Simulation summary

1. amorphous Al₂O₃ with a crystalline Ta₃Al metal gate: r2SCAN (remark: a learned potential made the glass) work function of the parted electrode 4.493 eV, unrelaxed work of separation 3.130 J/m²
2. 4H-SiC(0001)–NbS interface: r2SCAN with HSE06 band edges (remark: this method failed its lab check) electron barrier -0.48 eV, hole barrier 3.62 eV
3. Cmcm ZrSi2(010) on P63/mmc MoTe2(0001): r2SCAN+rVV10 with HSE06 band edges (remark: this method failed a lab check: a barrier's change between two metals on one substrate) electron barrier 0.27 eV, hole barrier 0.94 eV
4. PtO₂(100) [Pnnm] with a V₂AlC(0001) [P6₃/mmc] overlayer: r2SCAN+rVV10 with HSE06 band edges (remark: this method failed a lab check: a barrier's change between two metals on one substrate) electron barrier 1.03 eV, hole barrier 1.08 eV
5. Cu₂CdSnTe₄(101) [I4̄2m]/GaP(110) [F4̄3m] interface: r2SCAN+rVV10 work of separation 0.81 J/m², shortest distance across 2.47 Å, interface dipole 0.17 eV
6. amorphous HfO₂ with a largely disordered Lu metal gate, interfacial oxygen 2 nm⁻²: r2SCAN (remark: a learned potential made the glass) work function of the parted electrode 3.219 eV, unrelaxed work of separation 4.511 J/m²
7. BaZrN₂(001) [P4/nmm]/TiO₂(100) [P4₂/mnm] interface: r2SCAN+rVV10 work of separation 0.69 J/m², shortest distance across 2.82 Å, interface dipole -2.76 eV
8. I-42d AgInSe2(103) on I-42d MgGeAs2(100): r2SCAN+rVV10 work of separation 1.00 J/m², shortest distance across 2.41 Å, interface dipole 1.41 eV
9. double-layer VOBr₂: r2SCAN+rVV10 (remark: this method failed a lab check: normal stiffness) normal stiffness 45.2 GPa/nm
10. Ge(110)–Zr₃In interface: r2SCAN interface energy -0.54 J/m²
11. Ag(111)/WO₃(001) stack: r2SCAN+rVV10 spacing 1.90 Å
12. TaB₂(0001) [P6/mmm]/SnO(001) [P4/nmm] interface: r2SCAN+rVV10 shortest distance across 2.72 Å, interface dipole 0.84 eV
13. P21/c ZrO2(110) on Pbcn CaB2O4(101): r2SCAN+rVV10 with HSE06 band edges valence offset (film less substrate) 0.99 eV, conduction offset (film less substrate) -1.03 eV
14. Pt(001)/Ta₃N₅(011) stack: r2SCAN+rVV10 with HSE06 band edges electron barrier 0.69 eV
15. InSb/In0.6875Al0.125Ga0.1875Sb on InSb(001): HSE06 with spin–orbit coupling electron barrier from the first layer into the second 0.062 eV, hole barrier from the first layer into the second -0.026 eV, theoretical first layer's gap 0.077 eV, theoretical second layer's gap 0.113 eV
16. GaP(110) [F4̄3m]/MoS₂(0001) [R3m] heterojunction: r2SCAN+rVV10 with HSE06 band edges valence offset (film less substrate) -0.14 eV, conduction offset (film less substrate) 0.66 eV